Calculated properties

Li$_2$AgAuTiS$_4$ (I222, #23) by hybrid DFT (HSE06) -> calculated smallest direct gap 2.466 eV
CsRbLiRhBr$_6$ (P3m1, #156), +1.5% biaxial strain in the (11-20) plane by DFT (PBEsol) (remark: without LO-TO splitting) -> highest zone-center phonon 280 cm-1
CuSn2 (C2/m), on the lattice of AgSn2 by DFT-LDA -> density of states within about 0.2 eV of the Fermi level 0.405 states/eV per atom
BaCaS$_2$O$_8$ (R$\bar{3}$, #148) by DD-r2SCANH -> calculated smallest direct gap 10.45 eV
KHS (P21/m), -1.2% biaxial strain in the (001) plane by DFT (r2SCAN) -> volume 22.7 Å³/atom
Au$_2$In$_2$SeS$_3$ (Cm, #8) by DFT-LDA (remark: doubtful) -> hole mass (harmonic mean over directions) 0.763 m_e
Ag$_5$AuCu$_2$ (I4/mmm, #139) by EAM (force field) -> shear modulus (Hill average) 39.84 GPa, Young's modulus (Hill average) 107.8 GPa, elastic constant C11 189.6 GPa, elastic constant C12 70.38 GPa, elastic constant C13 106.5 GPa, elastic constant C33 150.9 GPa
MgScCu$_2$ (Fm$\bar{3}$m, #225), -2% biaxial strain in the (111) plane by DFT (PBEsol) -> volume 15.3 Å³/atom
Mg$_4$MnSe$_2$Te$_3$ (Imm2, #44), on the lattice of Cd4MnSe2Te3 by HISS -> magnetic moment 0.50 μB/atom
AlB$_2$PAs$_2$ (Imm2, #44), +1.2% uniaxial strain along [010] by HSEsol -> calculated smallest direct gap 1.924 eV
copper(III) fluoride (C2/m, #12), -2.4% biaxial strain in the (001) plane, other dimensions held by r2SCAN+rVV10 -> largest spin moment on one atom 1.206 μB, energy relative to the unstrained cell 7.217 meV/atom, mean in-plane stress, positive in tension -4.255 GPa
Cu3Rh2Pt (P3m1) by DFT (r2SCAN) -> formation energy 0.03 eV/atom
Mg2NiGa3 (Pmm2), on the lattice of Mg2PdGa3 by DFT (PBEsol) -> density of states within about 0.2 eV of the Fermi level 0.374 states/eV per atom
Heusler Co2FeSn (Fm-3m) by DFT (r2SCAN) -> calculated band gap 0.00 eV
Ca$_2$Hg$_2$SiGe (P$\bar{6}$m2, #187) by DFT-LDA -> bulk modulus 57 GPa
ScSbO$_4$ (Cmmm, #65) by DFT (r2SCAN) -> volume 11.9 Å³/atom
BeZnSe$_2$ (Pmn2$_1$, #31) by PET-OMAD-S (machine-learned potential) -> mean lattice thermal conductivity at 300 K 17.28 W/(m K), mean lattice thermal conductivity at 300 K with a single isotope of each element 18.57 W/(m K)
Al$_6$P$_3$AsSb$_2$ (P3m1, #156) by revTPSS -> formation energy -0.33 eV/atom
Mg$_2$Hf$_3$ZrIn$_6$ (I4mm, #107) by DFT (PBEsol) -> density of states within about 0.4 eV of the Fermi level 0.538 states/eV per atom, highest zone-centre vibration of the computed cell 229.4 cm⁻¹, energy of mixing from MgHf2In3 and MgZr2In3 in the P4/mmm structure -0.049 meV/atom
In$_2$Ga$_2$SbAs$_3$ (C2, #5) by hybrid DFT (HSE06) -> volume 27.0 Å³/atom
Co3PtSi8 (Pm-3m) by hybrid DFT (HSE06) -> transverse speed of sound in a polycrystal 2.679 km/s, elastic Debye temperature 382.2 K
TiZrCu2 (P4mm) by DFT (PBEsol) -> elastic constant C13 114.0 GPa, elastic constant C33 193.2 GPa, elastic constant C44 79.98 GPa, Poisson's ratio (Hill average) 0.311, longitudinal speed of sound in a polycrystal 5.446 km/s, transverse speed of sound in a polycrystal 2.853 km/s
Hf$_4$Ga$_3$Si$_5$ (Cm, #8) by r2SCAN+SOC -> density of states within about 0.4 eV of the Fermi level 0.306 states/eV per atom
Ru3Rh2Ag (P3m1) by MACE-MPA-0 (machine-learned potential) -> lowest optical phonon at the zone centre (negative if imaginary) 59.00 cm⁻¹